{"compound": "Cu4PtCo2", "space_group": "P1, #1", "method": "DFT-PBEsol", "energy of formation [eV/atom]": 0.0}
{"compound": "InS", "space_group": "Pnnm, #58", "system": "Ir_{S}, 1 out of 16", "method": "DFT-PBEsol", "substitution energy [eV]": 2.7}
{"compound": "InLuTeSe", "space_group": "Cm, #8", "method": "DFT-r2SCAN", "hole mass (harmonic mean over directions) [m_e]": 0.445}
{"compound": "AgCs2As", "space_group": "Cmcm, #63", "system": "neutral Cu_{i}, supercell of 32 atoms", "method": "DFT-HSE06", "calculated widest gap near the Fermi level [eV]": 0.740, "calculated gap between filled and empty levels [eV]": 0.000}